Simulation summary

HSE06 predicts that Pb3SnO in Pm-3m, cubic has a D(E) averaged from about 0.2 eV below to about 0.2 eV above EF of 0.144 states/eV per atom.

PBEsol gives FeGa3 in P42/mnm, tetragonal (+6.75% [100]/[001] shear strain) an average electron effective mass of 0.92 m₀.